LC-ωPBE-D3(BJ)/SMD//B3LYP-D4 predicts that the aqueous cleavage of the Si-O bond of SiF3-OSi(OH)3 (a cluster model of SiO2) by NH2OH (by its O) (3 further explicit waters, etchant at 1 mol/L, an alternative to the lowest path found, associative path) (remark: this method missed its lab check) has a ΔG‡(25 °C, largest rise from reactants or any earlier minimum) of 50.2 kJ/mol.
RPBE//rev-vdW-DF2 gives the reaction SiHI2* → SiHI* + I* on Co/Si-terminated CoSi(100) an energy barrier for the surface reaction from the adsorbed initial state of 0.09 eV.
rev-vdW-DF2 predicts that TiCpCl adsorbed on Si-terminated TiSi(210) (axes b < c < a) (remark: this method missed its lab check) has a formation energy relative to Ti(s), CH₄(g), HCl(g) and H₂(g) of 1.76 eV.
rev-vdW-DF2 gives CCHCHCHCHC on the Si-terminated (110) surface of Mo₃Si a Bader charge on the adsorbate (net) of -3.16 e, an adsorption-induced work function change at a coverage of one adsorbate per 1.35 nm² of -0.35 eV and a highest harmonic wavenumber of the adsorbate of 3014 1/cm.
r²SCAN predicts that an In atom (with a share of the trapped electrons; neighbours O at 2.18, 2.20, 2.25 and 2.29 Å; nearest metal In at 2.93 Å; 4.2 Å from the defect) at interstitial H (charge -1; as a hydroxyl; nearest metals In at 2.6 Å, In at 2.7 Å, In at 3.0 Å, In at 3.2 Å and In at 3.2 Å) in non-crystalline In₂O₃ (remark: such values missed their lab check, which had only other elements; a learned potential made the glass; it may ionize in a larger cell; metals trap two of the electrons, and in HSE06 such forms are almost never as stable as charge +1; includes a lasting rearrangement of the glass; the sign means little, as η is near 1) has a ¹¹⁵In quadrupolar coupling constant C_Q of 144 MHz and an EFG tensor asymmetry of 0.97.
r²SCAN+rVV10//rev-vdW-DF2 gives the reaction WO(N(CH3)2)* → W(N(CH3)2)* + O* on W(110) (remark: the same calculation in rev-vdW-DF2 missed its lab check) an energy barrier for the surface reaction from the adsorbed initial state of 1.21 eV.
optB88-vdW//rev-vdW-DF2 predicts that the reaction Ir(cyclo[CH2CHCHCHCHCH])* → Ir* + cyclo[CH2CHCHCHCHCH]* on Ir(211) (remark: this method puts whole depositions too far uphill) has a reaction energy relative to isolated adsorbed species, without coadsorbate interactions of -0.02 eV.
a mean-field microkinetic model on RPBE//rev-vdW-DF2 (worse than guessing on published processes) predicts that thermal-mode ALD Mo on Mo(321) (precursor: MoCl₅, co-reactant: Si₂H₆) (doses: 10 Pa for 2 s then 100 Pa for 10 s, with 5 s purges) (remark: this model missed its lab check; every site acts as a step edge in the model; some by-products' volatility is assumed; near this end, etching may be this functional's error) has an atomic layer deposition window, upper temperature (scanned 50–400 °C) of 325 °C.
HSE06 on r²SCAN geometries predicts that the recoil ejection of As from the surface of uncovered In₀.₅Ga₀.₅As(110) substrate (kick along the outward normal to the As atom, which has 2 As-In and 1 As-Ga bonds to the surface and is outermost, 1.46 nm² cell at 0 K) (remark: not checked against measurements) has a vertical dissociation energy for removing a neutral arsenic atom at fixed geometry of 5.16 eV.
r²SCAN predicts that an O atom (bonded to 2 In and 2 Zn; 3.33 Å from the defect) at an O vacancy holding two H (charge +2; as one H on metal and a hydroxyl; the missing O was bonded to 1 In, 1 Ga and 1 Zn; nearest metals Zn at 1.9 Å, In at 2.1 Å, Ga at 2.7 Å, Zn at 3.4 Å and Zn at 3.4 Å) in amorphous InGaZnO4 of low density (5.53 g/cm³) (remark: such values missed their lab check; a learned potential made the glass) has a C_Q(¹⁷O) of -1.80 MHz and an EFG tensor asymmetry of 0.62.
PBEsol gives the band of the bend of GeH bonded to three Si (2 modes per cell) at the reacting site before the step I* + H* → HI(g) (at facing atoms of two dimer rows (Si-I and Ge-H)) on H/Si(001)-(2×1) (fully covered apart from the reacting sites) (2.4 nm² cell) (remark: not checked against measurements; rough, from few k-points) an infrared band strength per cell, summed over the two in-plane axes of 560 km/mol.
ωB97M-V//r²SCAN+rVV10 gives the reaction N-H* + HfCl4 → N-HfCl3* + HCl on (0001) surface of β-Si₃N₄ bearing 6.0 Si-H bonds and 6.0 NH groups per square nanometer (1.50 nm² cell) (remark: not checked against measurements) a reaction energy from the separated reactants to the separated products of 0.16 eV.
PBEsol + transition-state theory with r²SCAN vibrations gives an Al vacancy in Al₈Mo₃ [C2/m] (cell with β = 101°) (remark: the same calculation in r2SCAN missed its lab check on diffusion in compounds) a log10 Dd ∥ a (defect diffusivity in cm²/s, T = 300 °C) of -10.5.
PBEsol (partly with r²SCAN force constants) + T-matrix and Boltzmann transport predicts that a C-for-Ga substitution in zinc-blende GaAs (charge +1, no free-carrier scattering, 1e20 defects/cm³) (remark: the same calculation in r2SCAN missed its lab check on dopants that give free carriers; the defect's scattering is probably a little low) has a lattice thermal conductivity κL at 200 K of 38.2 W/mK, a lattice thermal conductivity κL at 400 K of 19.8 W/mK and a lattice thermal conductivity κL at 600 K of 13.2 W/mK.
r²SCAN + Boltzmann transport with a constant mean free path predicts that YCuAl [P6̄2m] (r2SCAN structure) (remark: not checked against measurements) has a transverse orbital magnetoresistance Δρ/ρ at Bλ = 100 T nm (averaged over three axes) of 2.7 %, a transverse orbital magnetoresistance Δρ/ρ at Bλ = 1000 T nm (averaged over three axes) of 51 %, a longitudinal orbital MR ratio [ρ(B) − ρ(0)]/ρ(0) at Bℓ = 100 T nm, three-axis mean of 1.2 % and a longitudinal orbital MR ratio [ρ(B) − ρ(0)]/ρ(0) at Bℓ = 1000 T nm, three-axis mean of 20 %.
r²SCAN gives (In, Ta):HfO₂, antipolar orthorhombic Pbca, In/(all cations) = 3.12%, Ta/(all cations) = 3.12% (stress-free, one quasi-random Hf30InTaO64 cell) (remark: not checked against measurements) an E − E_Pca2_1 of -15.9 meV per formula unit.
LAK on r²SCAN geometries predicts that a Ga atom (bonded to 4 O; to 5 O without the defect; 2.40 Å from the defect) at an O vacancy (charge 0; the missing O was bonded to 3 Ga; nearest metals Ga at 1.6 Å, Ga at 1.7 Å, Ga at 2.4 Å, Ga at 2.8 Å and Ga at 3.2 Å) in amorphous In-Ga-Zn-O (In:Ga:Zn = 1:4:1) (remark: such values missed their lab check; a learned potential made the glass; the sign means little, as η is near 1) has a quadrupole interaction constant C_Q of the ⁷¹Ga nucleus of -19.8 MHz.
PBEsol gives random substitution of silicon by vanadium in VSi₂ [P6₂22] (12.2 per 100 lattice sites, or 18% of the Si sites) a smallest nearest-neighbour separation between vanadium atoms of 2.44 Å, a shortest V–Si distance of 2.44 Å and a smallest nearest-neighbour separation between silicon atoms of 2.44 Å.
PBEsol gives the close-packed step with a triangular microfacet (type B) between (111) terraces of NiSi₂ (fluorite structure, unreconstructed, terrace ending in a whole Si-Ni-Si layer, one layer high, from the vicinal (553) surface with terraces 14.3 Å wide, third lowest-energy edge termination in PBEsol at midway chemical potentials, whose least coordinated atom is Si with 4 neighbours, with 1 more Si atom per period than the crystal and its terraces would have, mean over the Si atoms with 6 neighbours within 2.80 Å) a displacement u⊥ from the bulk lattice site (normal to the vicinal plane, positive outwards) of -0.15 Å and an average bond length change relative to bulk of -2.1 %.
scalar-relativistic r²SCAN predicts that a two-atom system of uncharged As and Ba in free space (lowest electronic state found, the interaction energy over the bare nuclei's repulsion) (remark: not checked against measurements) has a screening function Φ(R = 2.2 Å) of -5.38e-05 and a screening function Φ(R = 2.4 Å) of -0.000167.
DD-r²SCAN gives Cu on a lattice site in diamond-cubic Ge [Fd3̄m] (net spin 1 μB at charge 0 and 2 μB at charge -1) (remark: the spin is unsure; depends on the cell's size; from an extrapolated curve; such barriers missed their lab check, and real ones can be far lower) an Eb,n (classical, CC diagram, q = 0 before capture) of 1.53 eV and a classical hole capture barrier at charge -1 from the configuration coordinate diagram of 0.30 eV.
DD-RSH-CAM predicts that a C interstitial in 2H-MoS₂ [P6₃/mmc] has a d_min(C–S), q = -1 of 1.64 Å and a d_min(C–S), q = -2 of 1.66 Å.
PBEsol on r²SCAN geometries predicts that dissolved Co in Ta [P42/mnm] (remark: the same calculation in r2SCAN missed its lab check) has an equilibrium activation energy for diffusion by the interstitial mechanism, relative to its most stable site of 2.73 eV.
optB88-vdW//r²SCAN+rVV10 gives the reaction OH* + CF3C2H4SH → C3H4F3S* + H2O on amorphous Al2O3 with 7.2 OH per nm² (1.11 nm² cell) (remark: r2SCAN+rVV10 missed its lab check on barriers; a lower path may exist; one patch of a glass that a learned potential made; the slab has a lower form) a surface reaction barrier starting from the adsorbed state of 0.94 eV and an apparent activation energy relative to the separated reactants of -0.12 eV.
r²SCAN gives the 180° domain wall on (100) in polar orthorhombic (Pca21) ZrO2 (with the tetragonal pattern kept and the polar layers in register) (remark: not checked against measurements) a domain wall formation energy (DWE) of 189.6 mJ/m², a coherent domain-wall motion barrier per step, with O kept in its cation tetrahedron of 66.8 mJ/m² and a polarisation jump ΔP across the wall, oxygen not leaving its cation tetrahedron of 103.1 μC cm⁻².
r²SCAN-D4//ωB97X-D3(BJ) predicts that gaseous Ta(O)H2⁺ (singlet, cation of: dihydridooxotantalum) has a singlet–triplet electronic energy gap (ET − ES) of 0.31 eV.
optB88-vdW//rev-vdW-DF2 gives CH₃ adsorbed on Cu(111) (0.9 nm² cell) (remark: a forced packing, past saturation) a ΔE_ads per adsorbate (mean, 12.2 nm^-2, negative = exothermic) of -0.81 eV.
DD-PBE0 on HSE06 geometries gives an O interstitial in wurtzite AlN [P6₃mc] (charge -1, spin 1/2, about Cs symmetry, nucleus: N with 4 Al at 1.84 to 1.96 Å, 2.41 Å from the atom with the most spin) (remark: this charge is never the stable one) a ¹⁴N isotropic hyperfine coupling constant of 24.1 MHz, a nitrogen-14 anisotropic hyperfine parameter (A∥ − a)/2 of 5.72 MHz, a ¹⁴N NQCC of 0.48 MHz and a net spin within the atom's Voronoi cell of 0.108 electrons.
B3LYP-D4/C-PCM gives the first transition state in the aqueous cleavage of the Ge-Ge bond of Ge(OH)3-GeH3 (a cluster model of germanium) by OH⁻ (3 further explicit waters, etchant at 1 mol/L, associative path; at this point: Ge-O forms) a Ge–Ge_LG distance (LG: leaving group) of 2.430 Å, an imaginary frequency magnitude of 93 1/cm, a forming Ge–O bond distance of 2.559 Å and a ∠(incoming group···central atom–leaving group) of 80 °.
r²SCAN gives an H on metal at an O vacancy holding two H (charge 0) in amorphous Ga-Zn oxide (Ga:Zn = 1:1) (remark: such values missed their lab check, which had only other elements; a learned potential made the glass) a mean magnitude of the ²H quadrupolar coupling constant C_Q over 4 sites of 0.060 MHz, a minimum magnitude of the ²H quadrupolar coupling constant C_Q over 4 sites of 0.042 MHz, a ²H C_Q magnitude (max. of 4 sites) of 0.081 MHz and a 1σ dispersion in the magnitude of C_Q (e²qQ/h) for ²H over 4 sites of 0.019 MHz.
harmonic transition-state theory on r²SCAN+rVV10//rev-vdW-DF2 gives dissociation of adsorbed CH₂CH into C₂H₂* and H* on Al-terminated θ-CuAl₂(001) (remark: the same calculation in rev-vdW-DF2 missed its lab check on barriers) a log10 of the forward rate constant in s⁻¹ at 200 °C of 0.5, a log10 of the forward rate constant in s⁻¹ at 300 °C of 2.7, a log10 of the forward rate constant in s⁻¹ at 400 °C of 4.3 and a log10(k_rev/s⁻¹) at 300 °C, per site at unit coverages of 8.9.
harmonic transition-state theory on RPBE//rev-vdW-DF2 gives the reaction Si2H6* → SiH3SiH2* + H* on Sc/Si-terminated ScSi(010) (axes c < a < b) a log10 of the forward rate constant in s⁻¹ at 200 °C of 10.7, a log10 of the forward rate constant in s⁻¹ at 300 °C of 11.1, a log10 of the forward rate constant in s⁻¹ at 400 °C of 11.4, a log10(k_rev/s⁻¹) at 300 °C, per site at unit coverages of 7.5 and a log10 of the probability of reaction per surface impingement from the gas at 300 °C of 0.0.